| Crystal | Space group | Case | Method | Remark | Result |
|---|---|---|---|---|---|
| Co2PdSi6 (10-10) surface | P-3m1 | 9.8 Å thin film | PBEsol | doubtful | D(E) averaged from about 0.2 eV below to about 0.2 eV above EF 0.437 states/eV per atom |
| Sn2PdAu | - | (11-20)-cut slab, ca. 8 Å thick, outermost tin exchanged for silver | r2SCAN | doubtful | D(E) averaged from about 0.2 eV below to about 0.2 eV above EF 0.367 states/eV per atom |
| InGaPSb | R3m | - | PBE+D3 | - | D(E) averaged from about 0.2 eV below to about 0.2 eV above EF 0.147 states/eV per atom |
| SbAs (11-20) surface | R3m | 4.0 Å thin film | LDA | - | D(E) averaged from about 0.2 eV below to about 0.2 eV above EF 0.286 states/eV per atom |
| CoZn | P63/mmc | (10-10) surface, 6.8 Å film | WC | - | D(E) averaged from about 0.2 eV below to about 0.2 eV above EF 0.937 states/eV per atom; spin polarization around the Fermi energy -60.61 %; maximum atom-resolved spin moment 1.552 μB |
| ordered W0.6Mo0.4 (110) surface | C2/m | 8.4 Å thin film | PBE | - | D(E) averaged from about 0.2 eV below to about 0.2 eV above EF 0.736 states/eV per atom |
| Ba | Fm-3m | (111) surface, 3.6 Å film | MS2 | - | D(E) averaged from about 0.2 eV below to about 0.2 eV above EF 4.848 states/eV per atom |
| Mo2W (010) surface | Cmmm | 19.8 Å thin film | LDA | - | D(E) averaged from about 0.2 eV below to about 0.2 eV above EF 0.668 states/eV per atom |
| C54 TiGe2 | - | - | PBE | - | D(E) averaged from about 0.2 eV below to about 0.2 eV above EF 0.372 states/eV per atom |
| LaY | P63/mmc | (10-10) surface, 6.4 Å film | PBEsol | - | D(E) averaged from about 0.2 eV below to about 0.2 eV above EF 1.578 states/eV per atom |
| NiTe | R-3m | 2D form, 3-layer slab | r2SCAN | - | D(E) averaged from about 0.2 eV below to about 0.2 eV above EF 0.670 states/eV per atom |
| orthorhombic NiGe | - | - | PBE | - | D(E) averaged from about 0.2 eV below to about 0.2 eV above EF 0.287 states/eV per atom |
| hcp Ag (0001) surface | P63/mmc | 9.4 Å thin film | PBEsol | - | D(E) averaged from about 0.2 eV below to about 0.2 eV above EF 0.304 states/eV per atom |
| Ni2AuSn | Fm-3m | (110) surface, 8.8 Å film | PBE | - | D(E) averaged from about 0.2 eV below to about 0.2 eV above EF 0.652 states/eV per atom |
| Pd4S | P-421c | (001) surface, 8.3 Å film | r2SCAN | - | D(E) averaged from about 0.2 eV below to about 0.2 eV above EF 0.610 states/eV per atom |
| WTiSi4 (110) surface | F222 | 4.0 Å thin film | LDA | - | D(E) averaged from about 0.2 eV below to about 0.2 eV above EF 0.603 states/eV per atom |
| ZrTiN2 | Pmmn | - | r2SCAN | - | D(E) averaged from about 0.2 eV below to about 0.2 eV above EF 0.367 states/eV per atom |
| RuNiGe2 | P21 | (001) surface, 4.7 Å film | r2SCAN | doubtful | D(E) averaged from about 0.2 eV below to about 0.2 eV above EF 0.402 states/eV per atom |
| MnFeNi | P3m1 | - | PBE | - | D(E) averaged from about 0.2 eV below to about 0.2 eV above EF 1.260 states/eV per atom; average band velocity magnitude at EF 2.811 10⁵ m/s |
| Hf4N3 | I4/mmm | (100) surface, 4.5 Å film | PBE | doubtful | D(E) averaged from about 0.2 eV below to about 0.2 eV above EF 0.366 states/eV per atom |
| tetragonal FeTe | - | 2D form, 1-layer slab | PBE+D3(BJ) | doubtful | D(E) averaged from about 0.2 eV below to about 0.2 eV above EF 0.454 states/eV per atom; spin polarization around the Fermi energy -7.20 % |
| NiAs-type SnCu | P63/mmc | (10-10) surface, 3.5 Å film | LDA | - | D(E) averaged from about 0.2 eV below to about 0.2 eV above EF 0.501 states/eV per atom |
| Cu3Sn | P63/mmc | (0001) surface, 8.4 Å film | LDA | - | D(E) averaged from about 0.2 eV below to about 0.2 eV above EF 0.273 states/eV per atom |
| Te | - | (0001)-cut slab, ca. 14 Å thick, outermost tellurium exchanged for selenium | PBEsol | - | D(E) averaged from about 0.2 eV below to about 0.2 eV above EF 0.384 states/eV per atom |